formula	space group	system	functional	remark	result
rhombohedral Ge5Si9	R3m	-	PBEsol	-	calculated largest energy gap near the Fermi level 0.435 eV; calculated energy gap between occupied and unoccupied states 0.435 eV
rhombohedral MgCd4Se5	R3m	(11-20) facet, 8.7 Å slab	PBE	-	ionisation energy 5.82 eV
tetragonal Au2BrCl	I-4m2	-	r²SCAN+D3(BJ)	doubtful: it includes the strain energy of another functional's geometry	ΔH_mix relative to AuCl (I41/amd) and AuBr (I41/amd) -0.166 meV per atom
BCT-zinc oxide	-	(1 0 0) facet, 8.3 Å slab	PBEsol	-	mean nearest-neighbour distance 1.892 Å; slab thickness d between the centres of the outermost atoms 6.092 Å; min. internuclear distance 1.849 Å